First-principles data

With DFT-PBE, we obtain for VCoGe (P63/mmc) an atomic volume of 12.6 Å³/atom. Experimentally, Lu (hcp, P63/mmc) has a shear modulus of 27.2 GPa (300 K) and a Young's modulus of 68.4 GPa (300 K). Calculations on face-centered cubic Lu with DFT-PBEsol yield an electronic density of states near the Fermi level (within about 0.2 eV) of 1.371 states/eV per atom, an average Fermi velocity of 3.699 10⁵ m/s, a Hill shear modulus of 28.85 GPa, a Hill-averaged Young's modulus of 71.90 GPa, a second-order elastic constant C11 of 74.82 GPa and a second-order elastic constant C12 of 33.44 GPa. With SevenNet-l3i5 (machine-learned potential), we obtain for TlIn₂P₃ (P3m1, No. 156) (uniaxial strain ∥ [11̄00]: +4.5%, transverse dimensions constant) (remark: without LO-TO splitting) a top zone-centre optical mode of 313 1/cm. Calculations on SnMoS4 (P-6m2) (+2% biaxial strain in the (0001) plane) with PBE+D3(BJ) yield an a of 3.434 Å, a length of lattice vector c of 11.78 Å, a density ρ of 4.732 g/cc, an average nearest-neighbor distance of 2.521 Å, a distance from molybdenum to the closest atom in its first coordination shell of 2.474 Å and a first-shell Mo bond distance (max.) of 2.474 Å. When unstrained HfSiO4 (amorphous) is measured, the band gap is 6.0 eV. With DFT-PBE, we obtain for HfSiO₄ (F4̄3m, No. 216) (-2.4% biaxial strain in (001), no Poisson relaxation) a calculated band gap of 4.84 eV. With GW (G₀W₀@PBE), we obtain for MgHfO₃ (R3m, No. 160) a calculated smallest valence-to-conduction band gap at the same k-point of 4.034 eV. Calculations on SnSeTe (P3m1, No. 156) (constrained to the PtSeTe lattice) with r²SCAN+rVV10 yield an electronic density of states near the Fermi level (within about 0.2 eV) of 0.363 states/eV per atom and an average Fermi velocity of 9.209 10⁵ m/s. Calculations on Ag6GeWS8 (Pm) with DFT-PBEsol yield a calculated band gap of 0.74 eV. Experiment gives ZnO (wurtzite, P63mc) a Debye temperature of 400 K (300 K). Calculations on B3 ZnO with SevenNet-l3i5+D3(BJ) (machine-learned potential) yield an elastic Debye temperature θD of 377.6 K. Calculations on SnCuO₂ (P4mm, No. 99) (pressurized to 3 GPa) with PBE+D3(BJ) yield a density ρ of 6.441 g/cc, an average nearest-neighbor distance of 2.034 Å and a Cu-site bond length averaged over the 4 nearest neighbours of 1.959 Å. Calculations on Sc₂Ta₂Al₃GaSi₄ (C2, No. 5) (biaxial ε∥ = -1%, (001) plane) with DFT-PBE yield a first-shell Ga bond distance (max.) of 3.406 Å and a strain along the (001) plane normal of 0.650 %. With DFT (LDA), we obtain for YMn₂GeC (Cmcm, No. 63) (in the ferromagnetic phase) an electronic density of states near the Fermi level (within about 0.4 eV) of 0.767 states/eV per atom, a spin polarisation of the electronic states near the Fermi level of -1.52 % and a largest local magnetic moment (spin contribution) of 1.041 Bohr magnetons. With DFT (r2SCAN), we obtain for Cd₃SeTe₂ (P3̄m1, No. 164) (pressurized to 1 GPa) an electronic density of states near the Fermi level (within about 0.2 eV) of 0.244 states/eV per atom. Calculations on Ge₂Au₂Te₅ (P3̄m1, No. 164) with PET-OMat-S (machine-learned potential) (remark: doubtful: it includes the strain energy of another functional's geometry) yield an E_f of -0.06 eV/atom. With DFT (r2SCAN), we obtain for Ba3Sn2Te7 (I4/mmm) (at 2 GPa) (remark: doubtful) an electronic density of states near the Fermi level (within about 0.4 eV) of 0.280 states/eV per atom. With PET-OMAD-S (machine-learned potential), we obtain for CuSbTe2 (R3m) a lowest ω_opt(Γ) (< 0 if imaginary) of 18.49 1/cm. With DFT-PBEsol, we obtain for PbSi5C5Sn (Cm) (on the lattice of GeSi5C5Sn) an average nearest-neighbor distance of 1.959 Å and a Pb-site bond length averaged over the 4 nearest neighbours of 2.453 Å. Calculations on NiCu₂Al (Cmmm, No. 65) (biaxial ε∥ = -3%, (010) plane) with PET-OMat-S (machine-learned potential) yield a strain energy of 5.767 meV per atom and an average in-plane normal stress (+ tensile, − compressive) of -2.958 GPa. With MACE-MPA-0 (machine-learned potential), we obtain for CsCl-type RhIn (Pm-3m) a bulk modulus B of 142 GPa. With Stillinger-Weber (force field), we obtain for an atomically thin sheet of Mo₂Te₃S (+4.8% equibiaxial in-plane strain) a strain energy of 45.16 meV per atom and a mean in-plane 2D stress (positive = tensile) of 3.872 N/m. Calculations on NaCuH2O2 (C2) with DFT-PBEsol yield a calculated band gap of 1.93 eV. Calculations on AlInGa₂O₆ (P3̄m1, No. 164) (biaxial ε∥ = -1.5%, (101̄0) plane) with MACE-MPA-0 (machine-learned potential) yield a strain energy of 3.529 meV per atom and an average in-plane normal stress (+ tensile, − compressive) of -3.447 GPa. Calculations on LaPrCl₆ (P6̄, No. 174) (biaxial ε∥ = +2.4%, (0001) plane) with PET-OMat-S (machine-learned potential) yield a strain energy of 3.543 meV per atom and an average in-plane normal stress (+ tensile, − compressive) of 0.757 GPa. Calculations on HfSTe (R3m) with DFT-PBEsol yield an atomic volume of 25.2 Å³/atom.